First-principles data

With DD-r2SCANH, we obtain for Ca₂IrNbO₆ (Fm3̄m) a theoretical smallest direct gap of 3.149 eV.
Calculations on Al₄Ga₃InN₈ (P3m1) (+2.25% uniaxial strain along [0001]) with PBEsol+D3(BJ) yield a theoretical smallest direct gap of 1.191 eV.